DFT results

Compound & System & Theory & d(Pt–O) for the bond broken by the reaction [Å] & Pt–O Mayer BO (bond cleaved in the reaction) & d(Si–I) for the bond broken by the reaction [Å] & Si–I Mayer BO (bond cleaved in the reaction) & Pt–I distance (bond formed in the reaction) [Å] & MBO of the Pt–I bond that forms in the reaction \\
\hline
bound product complex of Pt(acac)2 reacting with SiH$_{2}$I$_{2}$ in the gas phase to Pt(acac)I and SiH$_{2}$IOC(CH$_{3}$)(CHC(CH$_{3}$)(O)) & singlet; acac: acetylacetonate & ωB97X-D3(BJ) & 3.12 & 0.00 & 3.85 & 0.04 & 2.58 & 0.79 \\